| compound | case | functional | remark | result |
|---|---|---|---|---|
| amorphous In-Zn oxide (In:Zn = 1:2) | O atom (bonded to 1 In and 3 Zn; 3.79 Å from the defect) at interstitial H (charge +1; as a hydroxyl; nearest metals Zn at 2.3 Å, Zn at 2.5 Å, Zn at 2.5 Å, In at 2.6 Å and Zn at 2.7 Å) | HSE06 on r2SCAN geometries | such values missed their lab check; a learned potential made the glass; the sign means little, as η is near 1 | quadrupole coupling C_Q of ¹⁷O -2.79 MHz |
| a-In-Zn-O (cation ratio In:Zn = 5:1) | O atom (bonded to 3 In; 3.51 Å from the defect) at interstitial H (charge +1; as a hydroxyl; nearest metals Zn at 2.3 Å, Zn at 2.3 Å, In at 2.5 Å, In at 2.6 Å and In at 2.7 Å) | DFT-r2SCAN | such values missed their lab check; a learned potential made the glass; the sign means little, as η is near 1 | quadrupole coupling C_Q of ¹⁷O 4.39 MHz; field-gradient asymmetry η 0.97 |
| In-Ga-Zn oxide (amorphous, 10:1:1 metal atomic ratio) | O atom (bonded to 4 In at 2.09 to 2.35 Å), quenched sample no. 6, free of defects | LAK on r2SCAN geometries | such values missed their lab check; a learned potential made the glass | quadrupole coupling C_Q of ¹⁷O -2.80 MHz |
| In-Ga-Zn oxide (amorphous, 1:3:2 metal atomic ratio) | O atom (bonded to 2 Ga and 1 Zn; 2.71 Å from the defect) at interstitial H (charge -1; as H on metal; nearest metals Ga at 1.8 Å, In at 1.9 Å, Ga at 3.1 Å, Ga at 3.3 Å and Ga at 3.3 Å) | LAK on r2SCAN geometries | such values missed their lab check; a learned potential made the glass; usually not the lowest form at this charge; includes a lasting rearrangement of the glass; the sign means little, as η is near 1 | quadrupole coupling C_Q of ¹⁷O -3.71 MHz |
| a-In-Ga-O (cation ratio In:Ga = 2:1) | O atom (bonded to 3 In; 3.34 Å from the defect) at an O vacancy holding one H (charge +1; as H on metal; the missing O was bonded to 2 In and 1 Ga; nearest metals Ga at 2.0 Å, In at 2.1 Å, In at 2.2 Å, In at 3.4 Å and In at 3.6 Å) | DFT-r2SCAN | such values missed their lab check; a learned potential made the glass; includes a lasting rearrangement of the glass | quadrupole coupling C_Q of ¹⁷O 4.28 MHz; field-gradient asymmetry η 0.70 |
| a-In-Zn-O (cation ratio In:Zn = 2:1) | O atom (bonded to 3 In and 1 Zn; 3.99 Å from the defect) at an O vacancy holding one H (charge +1; as H on metal; the missing O was bonded to 3 In and 1 Zn; nearest metals In at 1.9 Å, In at 2.3 Å, In at 2.3 Å, Zn at 2.7 Å and In at 3.3 Å) | HSE06 on r2SCAN geometries | such values missed their lab check; a learned potential made the glass | quadrupole coupling C_Q of ¹⁷O 2.85 MHz |
| non-crystalline Ga<sub>2</sub>O<sub>3</sub> | O atom (bonded to 3 Ga; 3.00 Å from the defect) at interstitial H (charge +1; as a hydroxyl; nearest metals Ga at 2.4 Å, Ga at 2.5 Å, Ga at 2.7 Å, Ga at 3.0 Å and Ga at 3.5 Å) | DFT-r2SCAN | such values missed their lab check; a learned potential made the glass; includes a lasting rearrangement of the glass | quadrupole coupling C_Q of ¹⁷O 4.57 MHz; field-gradient asymmetry η 0.47 |
| a-In-Zn-O (cation ratio In:Zn = 1:5) | O atom (neighbours Zn at 1.91 Å (which has 3 O), Zn at 1.98 Å (4 O), Zn at 2.05 Å (4 O), In at 2.27 Å (5 O); 1.65 Å from the defect) at an O vacancy (charge +2; the missing O was bonded to 4 Zn; nearest metals Zn at 1.9 Å, Zn at 2.2 Å, Zn at 2.5 Å, Zn at 2.5 Å and Zn at 3.3 Å) | DFT-r2SCAN | such values missed their lab check; a learned potential made the glass; the sign means little, as η is near 1 | quadrupole coupling C_Q of ¹⁷O 1.88 MHz; field-gradient asymmetry η 0.97 |
| amorphous In-Ga-Zn oxide (In:Ga:Zn = 3:2:1) | O atom (bonded to 1 In and 2 Ga; 3.70 Å from the defect) at interstitial H (charge -1; as H on metal; nearest metals In at 1.8 Å, Ga at 2.0 Å, Zn at 2.0 Å, Ga at 2.8 Å and Ga at 3.1 Å) | DFT-r2SCAN | such values missed their lab check; a learned potential made the glass; usually not the lowest form at this charge | quadrupole coupling C_Q of ¹⁷O 4.26 MHz; field-gradient asymmetry η 0.63 |
| non-crystalline InGaZnO<sub>4</sub> | O atom (bonded to 3 Ga; 3.62 Å from the defect) at an O vacancy holding one H (charge -1; as H on metal; the missing O was bonded to 1 In and 2 Ga; nearest metals Ga at 1.7 Å, Ga at 1.8 Å, In at 2.4 Å, Zn at 2.8 Å and Zn at 3.2 Å) | DFT-r2SCAN | such values missed their lab check; a learned potential made the glass; metals trap two of the electrons, and in HSE06 such forms are almost never as stable as charge +1 | quadrupole coupling C_Q of ¹⁷O 5.07 MHz; field-gradient asymmetry η 0.32 |
| In-Ga-Zn oxide (amorphous, 1:1:4 metal atomic ratio) | O atom (bonded to 1 In, 1 Ga and 2 Zn; 3.42 Å from the defect) at interstitial H (charge +1; as a hydroxyl; nearest metals Zn at 2.3 Å, Ga at 2.4 Å, Zn at 2.5 Å, Ga at 2.6 Å and Zn at 3.1 Å) | HSE06 on r2SCAN geometries | such values missed their lab check; a learned potential made the glass; includes a lasting rearrangement of the glass | quadrupole coupling C_Q of ¹⁷O -3.60 MHz |
| In-Ga-Zn oxide (amorphous, 1:4:1 metal atomic ratio) | O atom (bonded to 3 Ga at 1.83 to 1.93 Å), quenched sample no. 7, free of defects | r2SCAN with semicore states | such values missed their lab check; a learned potential made the glass | quadrupole coupling C_Q of ¹⁷O 6.12 MHz |